[DFT-r2SCAN] SrCu4Al6 (P-6m2): computed Eg = 0.00 eV
[DFT-r2SCAN] Ti3Ta3Ir2 (R32): 3d orbital population per Ti atom (occupied states) = 2.9, band center ε_3d − EF of occupied Ti states = -1.56 eV, 5d orbital population per Ta atom (occupied states) = 4.1, band center ε_5d − EF of occupied Ta states = -2.14 eV, 5d orbital population per Ir atom (occupied states) = 7.8, band center ε_5d − EF of occupied Ir states = -3.39 eV
[DFT-r2SCAN] Na3GaRh2O6 (C2/m): VB1–VB2 splitting = 0.02 eV
[r²SCAN+U] CeAc3O6 (R-3): conduction-band effective mass parallel to the ab plane = 0.44 mₑ, electron mass parallel to the c-axis = 0.41 mₑ
[DFT-r2SCAN] Sc8As3PTe4 (R-3m): volume-normalised absorption cross-section of a small spherical particle in water over 400–700 nm = 12 μm²/μm³, volume-normalised absorption cross-section of a small spherical particle in water over 700–1350 nm = 9.6 μm²/μm³
[DFT-HSE06] Tl2PbTeO8 (P2/m): computed Eg = 0.47 eV
[DFT-r2SCAN] Sr2BiZnO5 (Cmc21): T_vis of a 10 nm film = 86 %, bandwidth of hyperbolic dispersion = 0.61 eV, average interband dielectric loss factor ε″ over the 800–2500 nm band = 0.05
[DFT-r2SCAN] Ba2Pt2In (C2/c) (remark: metallic, and in good metals electrons carry most of the heat): bulk/shear modulus ratio = 2.63, speed of sound (longitudinal) = 3.05 km s⁻¹, shear-wave speed cs = 1.53 km s⁻¹, average speed of sound = 1.72 km s⁻¹, Debye characteristic temperature = 169 K, glass limit of κ_lat = 0.37 W m⁻¹ K⁻¹
[DFT-r2SCAN] InRhSbO6 (P-31c): atomic volume = 11.8 Å^3/atom
[r²SCAN+rVV10] ordered La2PTe0.5S0.5 (P2/m): plasma energy ħω_p = 3.50 eV, rms electron group velocity at EF = 5.70 ×10⁵ m/s, interconnect figure of merit ρλ = 24.1 ×10⁻¹⁶ Ω m², smallest intraband plasma frequency = 3.21 eV, max. plasma freq. = 3.69 eV, resistivity–mean free path product along the best axis = 22.1 ×10⁻¹⁶ Ω m²
[r²SCAN+rVV10] BaAl4Te7 (Pmn21): Bader volume averaged over Ba sites = 33.1 Å^3, Bader volume averaged over Al sites = 8.3 Å^3, Bader volume averaged over Te sites = 47.7 Å^3
[r²SCAN+U] Sr6FeIr2O12 (C2/m) (remark: metallic, and in good metals electrons carry most of the heat): bulk/shear modulus ratio = 1.93, speed of sound (longitudinal) = 5.96 km s⁻¹, shear-wave speed cs = 3.30 km s⁻¹, average speed of sound = 3.68 km s⁻¹, Debye characteristic temperature = 456 K, glass limit of κ_lat = 1.2 W m⁻¹ K⁻¹